Simulation summary

r²SCAN gives NbBO4 (I41/a) a density of 5.68 g/cm³, an energy above competing phases of 196 meV/atom and a cohesive energy of 6.60 eV/atom. When NbBO4 (zircon type, I41/amd) is measured, the density is 5.27 g/cm³ (X-ray density).
r²SCAN predicts that tetragonal silver iron tin selenide (Ag$_2$FeSnSe$_4$) (I$\bar{4}$2m) has a density of 5.58 g/cm³, an energy above competing phases of 17 meV/atom and a cohesive energy of 3.28 eV/atom.
GGA-PBE predicts that MnCoP (P-62m) has a density of 7.10 g/cm³, an energy above competing phases of 33 meV/atom, a cohesive energy of 4.74 eV/atom and a states at Fermi level of 0.46 per eV per atom.
GGA-PBE gives orthorhombic potassium palladium selenide (K$_2$PdSe$_2$) (Immm) a density of 4.06 g/cm³, an energy above competing phases of -36 meV/atom and a cohesive energy of 3.05 eV/atom.
GGA-PBE gives Heusler Fe2TiSn (Fm-3m) a density of 8.40 g/cm³, an energy above competing phases of -34 meV/atom, a cohesive energy of 4.83 eV/atom and a states at Fermi level of 0.06 per eV per atom.
r²SCAN gives LiFeO2 (Pmmn) a density of 4.40 g/cm³, an energy above competing phases of 40 meV/atom and a cohesive energy of 4.87 eV/atom. In the lab, LiFeO2 (cubic, Fm-3m) shows a density of 4.368 g/cm³ (single crystal).
r²SCAN predicts that TiNi3Rh3B3 (P63mc) has a density of 8.78 g/cm³, an energy above competing phases of 43 meV/atom, a cohesive energy of 5.83 eV/atom and a states at Fermi level of 0.59 per eV per atom.
r²SCAN+U predicts that monoclinic titanium oxide (Ti$_7$O$_{10}$) (Cm) has a density of 4.55 g/cm³ and a states at Fermi level of 0.117 per eV per atom.